DFT results

1. Ir2Zn2Ga (P4/mbm): r2SCAN meta-GGA average Ir Bader charge -0.86 e, average Zn Bader charge 0.54 e, average Ga Bader charge 0.63 e
2. C21H15ClO2S (P-1): r²SCAN+rVV10 average C Bader charge 0.02 e, average H Bader charge 0.07 e, average O Bader charge -1.24 e, average S Bader charge 1.42 e, average Cl Bader charge -0.26 e
3. Ba8Au2P (C2/m): r2SCAN meta-GGA average Ba Bader charge 0.74 e, average Au Bader charge -1.96 e, average P Bader charge -2.00 e
4. HfMn6Ge6 (P6/mmm): r2SCAN meta-GGA average Hf Bader charge 1.61 e, average Mn Bader charge 0.26 e, average Ge Bader charge -0.53 e
5. PtZnSb (F-43m): r2SCAN meta-GGA average Pt Bader charge -1.13 e, average Zn Bader charge 0.60 e, average Sb Bader charge 0.53 e
6. Ba2PtO4 (I41/acd): r2SCAN meta-GGA average Ba Bader charge 1.55 e, average Pt Bader charge 1.53 e, average O Bader charge -1.16 e
7. Co16Ni13 (I-43m): r2SCAN meta-GGA average Co Bader charge 0.08 e, average Ni Bader charge -0.10 e
8. CuMnIrS4 (Imma): r2SCAN meta-GGA average Cu Bader charge 0.60 e, average Mn Bader charge 1.34 e, average Ir Bader charge 0.64 e, average S Bader charge -0.64 e
9. Sc4Pd2CuAg (R-3m): r2SCAN meta-GGA average Sc Bader charge 1.56 e, average Pd Bader charge -1.84 e, average Cu Bader charge -1.29 e, average Ag Bader charge -1.28 e
10. Sr2BiBr (R-3m): r²SCAN+rVV10 average Sr Bader charge 1.44 e, average Bi Bader charge -1.95 e, average Br Bader charge -0.92 e
11. Ti2Zn2In (Cmmm): r2SCAN meta-GGA average Ti Bader charge 1.06 e, average Zn Bader charge -0.67 e, average In Bader charge -0.79 e
12. SrNi2Bi2 (P21/m): r2SCAN meta-GGA average Sr Bader charge 1.39 e, average Ni Bader charge -0.35 e, average Bi Bader charge -0.35 e
13. Cr2FeAl (F-43m): r2SCAN meta-GGA average Cr Bader charge 0.05 e, average Fe Bader charge -1.16 e, average Al Bader charge 1.07 e
14. Pd6GaBi (P4/mmm): r2SCAN meta-GGA average Pd Bader charge -0.23 e, average Ga Bader charge 0.68 e, average Bi Bader charge 0.73 e
15. Sc3Cu8 (C2/m): r2SCAN meta-GGA average Sc Bader charge 1.53 e, average Cu Bader charge -0.57 e
16. YbCN2 (Pnma): r2SCAN meta-GGA average Yb Bader charge 1.66 e, average C Bader charge 1.64 e, average N Bader charge -1.65 e
17. RbSb(PO4)2 (P-3): r2SCAN meta-GGA average Rb Bader charge 0.92 e, average Sb Bader charge 3.26 e, average P Bader charge 3.88 e, average O Bader charge -1.49 e
18. Ba2MnSbSe5 (Cmc21): r²SCAN+rVV10 average Ba Bader charge 1.45 e, average Mn Bader charge 1.10 e, average Sb Bader charge 1.04 e, average Se Bader charge -1.01 e
19. LaRh2GaSn (P4/nmm): r2SCAN meta-GGA average La Bader charge 1.60 e, average Rh Bader charge -0.99 e, average Ga Bader charge 0.21 e, average Sn Bader charge 0.16 e
20. La6RuAu2 (P21/c): r2SCAN meta-GGA average La Bader charge 0.95 e, average Ru Bader charge -1.80 e, average Au Bader charge -1.96 e
21. Ti8C3P2N3 (P-3m1): r2SCAN meta-GGA average Ti Bader charge 1.72 e, average C Bader charge -1.86 e, average P Bader charge -1.31 e, average N Bader charge -1.84 e
22. C16H19NO2 (P21): r²SCAN+rVV10 average C Bader charge 0.16 e, average H Bader charge 0.04 e, average O Bader charge -1.20 e, average N Bader charge -1.01 e
23. TlBa2LaO5 (Cmc21): r2SCAN meta-GGA average Tl Bader charge 1.39 e, average Ba Bader charge 1.54 e, average La Bader charge 2.04 e, average O Bader charge -1.30 e
24. YSc3Mg2 (P4/mmm): r2SCAN meta-GGA average Sc Bader charge 0.49 e, average Mg Bader charge -0.89 e
25. WMoTe3Se (P-6m2): r²SCAN+rVV10 average W Bader charge 0.71 e, average Mo Bader charge 0.88 e, average Te Bader charge -0.34 e, average Se Bader charge -0.57 e
26. TlCr2Cl6 (P21/m): r²SCAN+U+rVV10 average Tl Bader charge 0.79 e, average Cr Bader charge 1.55 e, average Cl Bader charge -0.65 e
27. monoclinic HfO2 (P21/c): r2SCAN meta-GGA average Hf Bader charge 2.73 e, average O Bader charge -1.37 e
28. LaRh3Pd2 (P6/mmm): r2SCAN meta-GGA average La Bader charge 1.68 e, average Rh Bader charge -0.31 e, average Pd Bader charge -0.37 e
29. EuGe(BO3)2 (R-3): r2SCAN meta-GGA average Eu Bader charge 1.69 e, average Ge Bader charge 2.62 e, average B Bader charge 2.42 e, average O Bader charge -1.52 e
30. Au8GaSb2 (C2/m): r2SCAN meta-GGA average Au Bader charge -0.26 e, average Ga Bader charge 0.74 e, average Sb Bader charge 0.66 e
31. Cu3Cr4S8 (R3m): r2SCAN meta-GGA average Cu Bader charge 0.59 e, average Cr Bader charge 1.38 e, average S Bader charge -0.91 e
32. C30H28N2O4S4 (P-1): r²SCAN+rVV10 average C Bader charge 0.17 e, average H Bader charge 0.04 e, average O Bader charge -1.21 e, average N Bader charge -1.26 e, average S Bader charge 0.29 e